Simulation summary

B1 Mg1 O3 Rb1 (P2_13, no. 198), p-type conduction by HSE06 with spin–orbit coupling (remark: The holes are so heavy that they may hop rather than move in bands, which the calculation assumes) -> Seebeck coefficient S at T = 900 K and doping concentration 1e+18 cm⁻³ 830 μV K⁻¹, Seebeck coefficient S at T = 900 K and doping concentration 1e+19 cm⁻³ 632 μV K⁻¹, Seebeck coefficient S at T = 900 K and doping concentration 1e+20 cm⁻³ 433 μV K⁻¹, Seebeck coefficient S at T = 900 K and doping concentration 1e+21 cm⁻³ 232 μV K⁻¹
trilithium hexahydroaluminate (Li3AlH6) (R-3, no. 148), p-type conduction by HSE06 with spin–orbit coupling -> Seebeck coefficient S at T = 900 K and doping concentration 1e+18 cm⁻³ 783 μV K⁻¹, Seebeck coefficient S at T = 900 K and doping concentration 1e+19 cm⁻³ 585 μV K⁻¹, Seebeck coefficient S at T = 900 K and doping concentration 1e+20 cm⁻³ 387 μV K⁻¹, Seebeck coefficient S at T = 900 K and doping concentration 1e+21 cm⁻³ 193 μV K⁻¹
La4 N2 Se1 Te2 (C2/m, no. 12), p-type conduction by HSE06 with spin–orbit coupling -> Seebeck coefficient S at T = 900 K and doping concentration 1e+18 cm⁻³ 644 μV K⁻¹, Seebeck coefficient S at T = 900 K and doping concentration 1e+19 cm⁻³ 460 μV K⁻¹, Seebeck coefficient S at T = 900 K and doping concentration 1e+20 cm⁻³ 270 μV K⁻¹, Seebeck coefficient S at T = 900 K and doping concentration 1e+21 cm⁻³ 110 μV K⁻¹
C8H4O4Sn (C2, no. 5), p-type conduction by r2SCAN with spin–orbit coupling (remark: The holes are so heavy that they may hop rather than move in bands, which the calculation assumes) -> Seebeck coefficient S at T = 900 K and doping concentration 1e+18 cm⁻³ 762 μV K⁻¹, Seebeck coefficient S at T = 900 K and doping concentration 1e+19 cm⁻³ 564 μV K⁻¹, Seebeck coefficient S at T = 900 K and doping concentration 1e+20 cm⁻³ 364 μV K⁻¹, Seebeck coefficient S at T = 900 K and doping concentration 1e+21 cm⁻³ 155 μV K⁻¹